We ran r²SCAN on a (0001)-oriented Ga surface (R-3m, rhombohedral) (18.4 Å film) and found that its average nearest-neighbor distance is 2.584 Å, its slab thickness d between the centres of the outermost atoms is 16.55 Å and its shortest interatomic contact is 2.427 Å.
We ran GGA-PBE on a (100)-oriented TiTaSiGe surface (Pmn2_1, orthorhombic) (3.5 Å film) and found that its D(E) averaged from about 0.2 eV below to about 0.2 eV above E_F is 1.181 states/eV per atom.
We ran GGA-PBEsol on a (111)-oriented γ-Ni surface (4.0 Å film) and found that its γ_surf is 2.3 J m⁻². Measurements on Ni (Fm-3m) find a mean surface energy of 2.28 J/m² (solid-vapor surface).
We ran BLYP on ScHfCo2 (Fm-3m, cubic) and found that its net magnetic moment μ is 0.3 μB/atom.
When a Te-for-Br substitution (Te_{Br}) (13-fold site) in phosgenite-type Pb2CO3Br2 (1 in 8) is calculated with GGA-PBEsol, the unit-cell parameter a is 8.292 Å, the c is 9.103 Å, the ⟨d⟩ from the doped site to its 13 NNs is 3.542 Å and the relative change in mean atomic volume is 0.886 %.
We ran GGA-PBEsol on a (001)-oriented Ta2HfSi6 surface (C222, orthorhombic) (6.6 Å film) and found that its D(E) averaged from about 0.2 eV below to about 0.2 eV above E_F is 0.938 states/eV per atom.
We ran r²SCAN on ordered CdAl0.5Ga1.5Se4 (C2, monoclinic) and found that its harmonic mean of the directional hole effective masses is 0.399 mₑ and its ΔH_mix relative to CdGa2Se4 (I-4) and CdAl2Se4 (I-4) is 0.553 meV per atom.
We ran HSE06 on a (11-20)-oriented wurtzite HgS surface (P6_3mc, hexagonal) (6.2 Å film) (remark: doubtful: the cells may differ in a second way, such as a distortion that only some of them made, so their differences needn't come from the stated change) and found that its EA is 3.2 eV.
We ran RPBE on a C-for-P substitution (C_{P}) (site 3 of 6) in InAl5P6 (P3m1, trigonal) (4.17% C) (remark: doubtful) and found that its net spin magnetic moment per cell is 0.076 μB and its max. atomic spin moment m_s is 0.006 μB.
When Eu2Cl3F (Pn-3m, cubic) is calculated with GGA-PBEsol, the ρ is 4.910 g/cm³, the average nearest-neighbor distance is 2.867 Å, the unit-cell parameter a is 6.622 Å, the average bond length from F to its 4 closest atoms is 2.867 Å and the average bond length from Cl to its 4 closest atoms is 2.867 Å.
When a (11-20)-oriented K4ZnAs2 surface (R-3m, rhombohedral) (11.4 Å film) is calculated with PET-OMAD-S+D3(BJ) (machine-learned potential), the γ_surf is 0.5 J m⁻².
When an Ag-for-Cd substitution (Ag_{Cd}) in wurtzite CdO (under -1% of biaxial strain in the (0001) plane, 12.5% Ag) is calculated with GGA-PBEsol, the unit-cell parameter a is 3.601 Å, the c is 5.769 Å, the ⟨d⟩ from the doped site to its 4 NNs is 2.203 Å and the relative change in mean atomic volume is -0.217 %.
We ran PBE+D3(BJ) on In9AlGa2As12 (Cm, monoclinic) and found that its ΔH_mix relative to In3AlAs4 (R3m) and In3GaAs4 (R3m) is 0.645 meV per atom.
We ran GLLB-SC on ordered In0.5Al0.5P0.5As0.5 (R3m, rhombohedral) and found that its calculated energy gap is 1.5 eV.
When ordered MgGe0.5Si0.5N2 (I-4, tetragonal) is calculated with r²SCAN, the unit-cell parameter a is 4.633 Å and the c is 8.286 Å.
When Pd3Pt2NiSi3 (Pm, monoclinic) is calculated with LDA, the D(E) averaged from about 0.4 eV below to about 0.4 eV above E_F is 0.243 states/eV per atom.